DFT results

Task: estimate the DFT (r2SCAN) result for an O atom (bonded to 2 In and 1 Zn; 3.74 Å from the defect) at an O vacancy (charge +2; the missing O was bonded to 3 In and 1 Zn; nearest metals In at 2.2 Å, In at 2.3 Å, Zn at 2.7 Å, In at 2.7 Å and In at 3.4 Å) in amorphous indium-zinc oxide (5:1 In:Zn) (remark: not checked against measurements; a learned potential made the glass; without the cell's charged background, about 0.2 eV higher per unit of positive charge; with the core hole its sign may differ).
Answer: initial-state O 1s binding-energy shift (relative to its element's mean in the defect-free film) -0.54 eV and initial-state O 1s binding-energy shift (relative to the same atom without the defect) 0.12 eV

Q: What does rev-vdW-DF2 give for the reaction Ta(CH3)3Cl2* + H* → Ta(CH3)2Cl2* + CH4* on Al-terminated Al3Ta(110) precovered with 17.2 H per nm² (1.4 nm² cell) (remark: this method missed its lab check on clean surfaces' barriers; the barrier may be too high, as the path starts above the reactants' lowest state; the surface itself rearranges; the layer rearranges into a higher form than its reference, and a lower one may exist; the search may have missed a lower arrangement of the layer; may include a further rebuilding of the surface; the clean surface was searched harder than the layer; it binds differently on the clean surface)?
A: The energy of the transition state less that on the clean surface, both relative to the gas is 2.19 eV.

Q: What does HSE06-D3(BJ)//r2SCAN+rVV10 with a ωB97M-V cluster correction give for the etch step (*O)2SiF2 + HF(g) + HF(g) → (*O)SiF3 + *OH + HF(g) (HF breaking the Si-O back bond, with a second HF as the proton's relay; once the site has reacted with 1 HF) on α-quartz SiO2(10-10) at 7.6 vicinal silanol groups/nm² (1.31 nm² cell) (remark: not checked against measurements; a better way to the gas may need less)?
A: The desorption energy of the gaseous product is 0.24 eV.

Q: What does r2SCAN+rVV10 give for the ligand transfer F* + GeCl4 → Cl* + GeFCl3, which hands Cl to a top Si atom (originally bonded to 3 N and 1 F) on β-Si3N4(0001) with F and NH coverages of 6.0 and 6.0 nm⁻², respectively (1.50 nm² cell) (remark: this method missed its lab check on barriers)?
A: The activation barrier (from the adsorbed state) is 2.50 eV, the transition-state energy (relative to the separated reactants) is 2.09 eV, the reverse barrier (from the adsorbed products) is 1.87 eV and the overall barrier (largest rise from any state to a later one, desorption included) is 2.50 eV.